Simulation summary

A surface Ir atom (bonded to 9 Ir, and to O of the adsorbate; level with the adsorbate-free surface's top heavy atom; one of 2 alike) beside intact adsorbed acetylacetone (enol) on bare Ir(111) (coverage 0.98 per nm²) was studied in PBEsol ΔSCF on r2SCAN+rVV10 geometries (remark: its lab check passed, but had no case like this), where its Ir 4f7/2 binding energy (referenced to the Fermi level, calibrated to one measured line) equals 60.50 eV and its Ir 4f7/2 chemical shift referenced to the substrate's own Ir 4f7/2 line equals -0.31 eV.